Simulation summary

formula; space group; case; method; remark; result
free-standing (10-10) La2O3 slab (hexagonal, P-3m1) comprising 5 cation layers; -; indices based on a 3.9 × 3.9 × 6.1 Å unit cell, bare surfaces; HSE06 on r²SCAN+rVV10 geometries; "not checked against measurements; the k-mesh can miss a band edge"; "electron affinity E_ea of the termination with the higher vacuum energy, using the bulk conduction band edge 0.97 eV; bulk-referenced electron affinity (lower-vacuum-level side) 0.94 eV"
WN (tungsten mononitride); Pm-3m, cubic; solute La atoms, rich limits from the elemental reference phases or the onset of spontaneous vacancy formation, neglecting secondary compound phases; RPBE on r²SCAN geometries; "not checked against measurements; a lower resting form isn't counted; this route is in doubt"; "W-rich equilibrium activation enthalpy of interstitial diffusion, with its most stable site as the zero of energy 5.31 eV; N-rich equilibrium activation enthalpy of interstitial diffusion, with its most stable site as the zero of energy 5.77 eV"
bare GaAs(110); -; etch step COF2(g) → COF (on 1 As) + F (on 1 Ga) (COF2 breaking its C-F bond), 1.35 nm² cell; HSE06-D3(BJ)//r²SCAN+rVV10; "not checked against measurements; the path starts from an adduct; the saddle covers only a later part of the step"; "energy barrier from the adsorbed reactants to the transition state 0.39 eV; TS energy relative to isolated reactants -0.05 eV; overall forward barrier (maximum energy rise between any two states in reaction order) 0.39 eV"
amorphous In-Ga-Zn oxide (In:Ga:Zn = 1:2:1); -; "O atom (bonded to 2 Ga and 1 Zn; 2.73 Å from the defect) at an O vacancy holding one H (charge -1; as H on metal; the missing O was bonded to 2 In, 1 Ga and 1 Zn; nearest metals Zn at 1.9 Å, In at 2.3 Å, In at 2.3 Å, Ga at 2.5 Å and In at 3.4 Å)"; r2SCAN; "not checked against measurements; a learned potential made the glass; it may ionize in a larger cell; metals trap two of the electrons, and in HSE06 such forms are almost never as stable as charge +1; without the cell's charged background, about 0.2 eV higher per unit of positive charge; with the core hole its sign may differ"; "O 1s BE shift (initial state only) vs. mean O BE of the defect-free film 0.09 eV; initial-state O 1s core-level shift (CLS) from the same atom's binding energy in the pristine structure 0.21 eV"
(2×1)-reconstructed Ge(100) surface with each dimer atom capped by a single H; -; etch step (*Ge)2(*GeH)Ge(OH) + H2O(g) + H2O(g) → (*Ge)(*GeH)Ge(OH)2 + *GeH + H2O(g) (H2O breaking the Ge-Ge back bond, with a second H2O as the proton's relay), lateral cell size: 1.28 nm²; HSE06-D3(BJ)//r²SCAN+rVV10; its k-points omit Γ, so the gap may be too wide; "theoretical thin-slab bandgap (before the etch step, surface states included) 1.75 eV; energy of the highest occupied state of the initial slab, referenced to vacuum -5.12 eV; E_LUMO (slab, before reaction, vs. vacuum) -3.37 eV; theoretical transition-state bandgap of the thin slab with surface states 1.63 eV; theoretical E_g (thin slab with surface states, after the step, any gaseous product desorbed) 1.75 eV; vacuum-referenced energy of the slab's highest occupied state after reaction and desorption of any volatile product -5.26 eV"
TiSi2 (titanium disilicide); Cmcm, orthorhombic; vacancy-mediated Re diffusion, replacing titanium, paired with a titanium vacancy, with a < c < b; RPBE on r²SCAN geometries; "not checked against measurements; an upper bound; activation energies built on it missed their lab check"; "migration barrier E_m (∥ [001]) 4.43 eV; upper bound on the migration barrier within the (010) plane 5.02 eV; upper bound on the barrier to 3D long-range migration, E_m 6.29 eV; highest saddle-point energy for solute jumps, relative to the most stable solute–vacancy pair 3.77 eV"
Mo2N; I41/amd; Sc on Mo's site; r2SCAN; "not checked against measurements; the host's order may not be its lowest; the perfect host can distort, which makes this less sure; the ideal crystal is unstable in this method; may not be converged with the cell's size"; heat of solution of scandium (references: bulk Sc and bulk Mo) -2.56 eV
Si(111) carrying a monolayer of OH, one on every top Si; -; recoil ejection of Si from the surface, Si given 13.62 eV along the outward surface normal, 4 Si-Si bonds to the rest of the surface, Δz = 2.92 Å below the highest atom, 1.15 nm² cell, 0 K, single run; r²SCAN molecular dynamics; -; "outward normal displacement of Si at t = 5.67 fs 0.54 Å; outward normal displacement of Si at t = 11.76 fs 1.07 Å; outward normal displacement of Si at t = 17.34 fs 1.52 Å; outward normal displacement of Si at t = 25 fs 2.05 Å; outward normal displacement of Si at t = 33.74 fs 2.58 Å; outward normal displacement of Si at t = 42.36 fs 3.06 Å"
amorphous InGaZnO4 (cooled at 3 K/ps); -; "O atom (bonded to 2 Ga and 1 Zn; 2.97 Å from the defect) at an O vacancy with one H 3.4 Å away (charge -1; as H on metal; the missing O was bonded to 2 Ga and 2 Zn; the metals nearest to the vacant site are Zn at 1.3 Å, Zn at 1.6 Å, Ga at 2.3 Å, In at 2.8 Å and Ga at 3.2 Å)"; r2SCAN; "such values missed their lab check; a learned potential made the glass; it may ionize in a larger cell; metals trap two of the electrons, and in HSE06 such forms are almost never as stable as charge +1"; "oxygen-17 quadrupolar coupling C_Q 3.80 MHz; EFG tensor asymmetry 0.63"
near-interfacial aluminum vacancy in the Al2O3/Al0.25Ga0.75N(0001) system; -; 0.8 Å into the Al0.25Ga0.75N from interface 1, the Ga face, (0001), of Al0.25Ga0.75N against Al2O3, at a site bonded to 3 N + 1 O, Fermi level at the VBM of Al0.25Ga0.75N, against fcc Al; r2SCAN; "one site in one model; not checked against measurements"; "formation energy (q = -1) 10.02 eV; formation energy (q = -2) 11.36 eV; formation energy (q = -3) 13.27 eV"
surface reaction CF3C(O)O_ads → CF2C(O)O_ads + F_ads on single-crystal Rh(100); -; -; harmonic transition-state theory on rev-vdW-DF2; this method missed its lab check on barriers; "log₁₀ of the forward rate constant k_f (s⁻¹) at 200 °C 0.9; log₁₀ of the forward rate constant k_f (s⁻¹) at 300 °C 3.0; log₁₀ of the forward rate constant k_f (s⁻¹) at 400 °C 4.5; 300 °C reverse rate constant per site at unit coverages, log10(k/s⁻¹) 1.1"
Ge-Ge bond cleavage by F⁻ in the germanium cluster model GeH2(GeH3)-GeH3 in water; -; microsolvated with 1 extra H2O, 1 mol·L⁻¹ etchant, adduct-free direct route; ωB97M-V/C-PCM//B3LYP-D4; "this method missed its lab check; with so few waters the separated reactants lie too high, so the etchant seems too reactive"; "free energy of the pre-reaction complex with respect to the isolated reactants at 25 °C 31.1 kJ/mol; ΔG(INT) relative to isolated reactants (bond cleaved, new group on central atom, T = 25 °C) 100.6 kJ/mol; free energy of the Ge–O bond-forming/H-transfer transition state TS2 at 25 °C relative to the reactants at infinite separation 112.3 kJ/mol; G(product complex) − G(separated reactants) at 25 °C 47.7 kJ/mol"